Computed values

## Ga₃C (R3̄m), keeping the Al₃C lattice
DFT-HSE06 results
calculated band gap: 0.0 eV

## CsY₂TlSe₄ (P6̄m2), -1% uniaxial deformation along [0001]
DFT-PBEsol results
remark: without LO-TO splitting
highest zone-center phonon: 223 cm⁻¹

## BAl3PSb3 (R3m)
DFT-r2SCAN results
lowest optical phonon at the zone centre (negative if imaginary): 44.89 cm⁻¹

## AgRuAu₂ (I4̄m2)
DFT (LDA) results
density of states within about 0.2 eV of the Fermi level: 1.180 states/eV per atom
mean Fermi velocity: 1.991 10⁵ m/s
spin polarisation near the Fermi level: -34.73 %
largest spin moment on one atom: 0.932 μB

## ordered Hg₀.₂Zn₀.₈Te (I4̄m2)
DFT-PBEsol results
remark: doubtful
mean electronic relative permittivity: 10.34
long-wavelength refractive index (mean over directions): 3.215

## PdHgF₆ (R3̄)
TASK results
electron effective mass: 2.70 electron masses

## Ga₃Al₃P₂Sb₄ (P3m1), -1.5% uniaxial deformation along [112̄0]
DFT-r2SCAN results
remark: without LO-TO splitting
highest zone-center phonon: 421 cm⁻¹

## Cs3InP2 (Ibam)
DFT-r2SCAN results
lowest optical phonon at the zone centre (negative if imaginary): 33.18 cm⁻¹

## Co₂Ga₂Ge (P3̄m1)
DFT-PBEsol results
formation energy: -0.3 eV per atom

## Ga₃BP₄ (P4̄m2), (001)-plane biaxial strain: +2.25%, cell clamped out of plane
DSH results
calculated smallest direct gap: 1.573 eV

## TiTaP (Pmmn), on the lattice of TiVP
MS-B86bl results
density of states within about 0.2 eV of the Fermi level: 0.446 states/eV per atom

## Li₂Ga₂SeSTe₂ (P1)
DFT (LDA) results
remark: doubtful
electron effective mass: 0.24 electron masses

## BaAuSi₂Ge (I4mm)
DFT-HSE06 results
remark: without LO-TO splitting
highest zone-center phonon: 309 cm⁻¹

## HIrS2 (P3m1)
DFT-PBEsol results
bulk modulus: 49 GPa

## LaYNb2O8 (I-4)
evGW0@r²SCAN results
calculated band gap: 6.3 eV

## Al₂BP₃ (P3m1), (0001) biaxial strain, ε = -1.5%
DFT-PBEsol results
volume: 17 Å³ per atom